Simulation summary

Formula & Space group & Case & Functional & Remark & Result \\
\hline
bixbyite gadolinium sesquioxide & - & migration of the Gd vacancy, ion charge: 3, path: the easiest & HSE06 on a learned potential's paths & - & migration barrier 2.36 eV \\
α-quartz germanium(IV) oxide & - & Ga_{i} migration, q=+1 & hybrid DFT (HSE06) & The lowest form's or the saddle's largest moves, in the smaller cell and then in HSE06, add up to over 0.8 Å, so HSE06's value is less sure & migration barrier (along [0 0 1]) 1.04 eV \\
HfSiO4 & I41/amd & F migration by the interstitial mechanism, zircon-type, charge -1 & DFT (r2SCAN) & - & migration barrier (along [0 0 1]) 0.07 eV; upper bound on the migration barrier (in all three dimensions) 0.32 eV \\
hexagonal lanthanum sesquioxide & - & Ca_{i} migration, q=+2 & RPA+ on HSE06's orbitals & this method missed its lab check & migration barrier (within the (0 0 1) plane) 1.64 eV \\
cubic cadmium(II) telluride & - & Te_{i} migration, path: the easiest & r2SCAN+rVV10 on a learned potential's paths & - & migration barrier 0.10 eV \\
β-gallium sesquioxide & - & diffusion of the Zn_{Ga}-V_{Ga} complex, q=-4 & RPA+ on HSE06's orbitals & The guest and the vacancy have formal charges of one sign, so they may repel, and be kept together only by the definition; this method missed its lab check & migration barrier (along [0 0 1]) 2.13 eV \\
polar orthorhombic hafnium(IV) oxide & - & diffusion of the F_{O}-V_{O} complex, q=+3 & CCSD(T) embedded in RPA+ & The guest and the vacancy have formal charges of one sign, so they may repel, and be kept together only by the definition; this method missed its lab check & migration barrier (along [0 0 1]) 0.64 eV \\
BN & P63/mmc & Pd migration by the interstitial mechanism, hexagonal, charge 0 & DFT (r2SCAN) & - & migration barrier (within the (0 0 1) plane) 0.05 eV \\
tolovkite (IrSbS) & P213 & S migration by the interstitial mechanism, path: the easiest & r2SCAN on a learned potential's paths & - & migration barrier 1.08 eV \\
rock-salt lithium chloride & - & migration of the Li vacancy, q=-1 & CCSD(T) embedded in RPA+ & - & migration barrier (one hop, over the shortest distance, 3.61 Å) 0.43 eV \\
ordered zinc-blende In0.5Ga0.5As & - & N_{i} migration, q=0, unpaired electrons: 1 & hybrid DFT (HSE06) & In r2SCAN, at the highest saddle, a mostly filled level lies 0.45 eV above the host's conduction edge, so with that method's gap the defect may not hold this charge there & migration barrier (within the (0 0 1) plane) 0.80 eV \\
wurtzite aluminium nitride & - & interstitial vanadium diffusion, q=+2, unpaired electrons: 3 & hybrid DFT (HSE06) & r2SCAN's barrier changed by +0.47 eV from the smaller supercell to the larger, so it may not be converged in the cell's size & migration barrier (within the (0 0 1) plane) 2.60 eV \\
ordered Sc0.25Ga0.75N & Cm, no. 8 & migration of the Sc vacancy, ion charge: 3, path: the easiest & r2SCAN on a learned potential's paths & - & migration barrier 0.96 eV \\
SiC & - & Ge migration by the interstitial mechanism, 3C, charge +4 & hybrid DFT (HSE06) & this method missed its lab check & migration barrier (in all three dimensions) 4.10 eV \\
diamond-cubic elemental silicon & - & Sn_{i} migration, q=+2 & RPA+ on r2SCAN's orbitals & - & migration barrier (in all three dimensions) 1.09 eV \\
bcc molybdenum & - & diffusion of the Al_{Mo}-V_{Mo} complex & DFT (r2SCAN) & - & migration barrier (in all three dimensions) 1.58 eV; top of the highest hop in which the guest moves 0.77 eV; activation energy of diffusion 4.52 eV; vacancy formation energy 3.07 eV; solute-vacancy binding energy (positive if they attract) 0.12 eV \\
InP & - & V migration by the interstitial mechanism, zinc-blende, charge +2, unpaired electrons: 3 & DFT (r2SCAN) & - & migration barrier (in all three dimensions) 1.02 eV \\
NiSi & Pnma & Zn migration by the vacancy mechanism, orthorhombic, on Ni's site, paired with a vacancy of Ni & DFT (r2SCAN) & - & migration barrier (along [0 1 0]) 2.40 eV; top of the highest hop in which the guest moves 2.40 eV; upper bound on the migration barrier (within the (1 0 0) plane) 2.53 eV; upper bound on the migration barrier (in all three dimensions) 2.69 eV \\
diamond-cubic carbon & - & Zn_{i} migration, q=+2 & hybrid DFT (HSE06) & - & migration barrier (in all three dimensions) 0.86 eV \\
ordered ferroelectric Hf0.5Zr0.5O2 & - & Ga_{i} migration, q=+1 & DFT (r2SCAN) & - & migration barrier (along [1 0 0]) 1.60 eV; upper bound on the migration barrier (within the (0 1 0) plane) 1.87 eV; upper bound on the migration barrier (in all three dimensions) 2.01 eV \\
wurtzite zinc monoxide & - & S_{i} migration, q=+2 & RPA+ on r2SCAN's orbitals & this method missed its lab check & migration barrier (within the (0 0 1) plane) 1.00 eV \\
rutile tin(IV) oxide & - & diffusion of the F_{O}-V_{O} complex, q=+3 & DFT (r2SCAN) & The guest and the vacancy have formal charges of one sign, so they may repel, and be kept together only by the definition; this method missed its lab check & migration barrier (in all three dimensions) 1.46 eV \\
zinc-blende aluminium arsenide & - & P_{i} migration, q=+1 & CCSD(T) embedded in RPA+ & The program warned of embedding_orbital_count_uncertain & migration barrier (in all three dimensions) 0.77 eV \\
dipotassium tetrachloroplatinate & P4/mmm, no. 123 & K_{i} migration, ion charge: 1, path: the easiest & HSE06 on a learned potential's paths & - & migration barrier 0.43 eV \\